First-principles data

Task: estimate the PET-OMAD-S (machine-learned potential) result for the CuPt-ordered Ga0.5Al0.5As(11-20) surface (t_film = 6.1 Å).
Answer: surface energy σ 0.74 J/m^2

Q: What does DFT-PBEsol give for the loellingite FeAs2(010) surface (t_film = 9.0 Å) (remark: doubtful: it includes the strain energy of another functional's geometry)?
A: The surface energy σ is 1.64 J/m^2.

Q: What does DFT-PBEsol give for the NiCoSi2(100) surface (space group P21) (t_film = 13.2 Å)?
A: The surface energy σ is 2.18 J/m^2.

Task: estimate the PET-MAD-S 1.6 (machine-learned potential) result for the RhTi(11-20) surface (space group P-6m2) (t_film = 5.7 Å).
Answer: surface energy σ 2.18 J/m^2

Q: What does MACE-MPA-0 (machine-learned potential) give for the RbC8(10-10) surface (space group P6/mmm) (t_film = 17.1 Å)?
A: The surface energy σ is 2.28 J/m^2.

Q: What does PW91 give for the (111) surface of ceria (CeO2) (t_film = 6.2 Å) (remark: doubtful: it includes the strain energy of another functional's geometry)?
A: The surface energy σ is 0.61 J/m^2.
In experiments on CeO2 (Fm-3m), the mean surface energy is 1.16 J/m² (surface enthalpy, anhydrous surface, averaged over facets, calorimetry on nanoparticles).

Q: What does SevenNet-0 (machine-learned potential) give for the Ta2O5(010) surface (space group Pmmn) (t_film = 6.6 Å)?
A: The surface energy σ is 0.61 J/m^2.

Q: What does DFT (LDA) give for the NiPdSi2(110) surface (space group Pmm2) (t_film = 9.1 Å) (remark: doubtful: it includes the strain energy of another functional's geometry)?
A: The surface energy σ is 1.11 J/m^2.

Task: estimate the PET-OMat-S (machine-learned potential) result for the 3C-AlN(110) surface (t_film = 12.4 Å).
Answer: surface energy σ 2.27 J/m^2

Task: estimate the PET-OMAD-S (machine-learned potential) result for the (010) surface of Ba3Al2Si2 (space group Immm) (7.7 Å film).
Answer: surface energy σ 0.66 J/m^2

Q: What does PW91 give for the ordered Mg0.5Zn0.5O(010) surface (space group C2/m) (t_film = 6.0 Å) (remark: doubtful: it includes the strain energy of another functional's geometry)?
A: The surface energy σ is 1.96 J/m^2.

Q: What does PBE+D3(BJ) give for the epsilon-SnAg3(100) surface (space group Pmmn) (t_film = 12.2 Å) (remark: doubtful: it includes the strain energy of another functional's geometry)?
A: The surface energy σ is 1.07 J/m^2.

Q: What does revPBE give for the (010) surface of Ga3AlP2As2 (space group Cm) (3.9 Å film) (remark: doubtful: it includes the strain energy of another functional's geometry)?
A: The surface energy σ is 0.43 J/m^2.

Task: estimate the DFT-PBE result for the TiOF(0001) surface (space group R-3m) (t_film = 5.8 Å) (remark: doubtful: it includes the strain energy of another functional's geometry).
Answer: surface energy σ 0.08 J/m^2

Task: estimate the WC result for the (11-20) surface of MoSi3C4 (space group P3m1) (7.8 Å film) (remark: doubtful: it includes the strain energy of another functional's geometry).
Answer: surface energy σ 2.60 J/m^2

Task: estimate the PET-OMat-S (machine-learned potential) result for the tetragonal GaAgS2(110) surface (t_film = 8.2 Å).
Answer: surface energy σ 0.33 J/m^2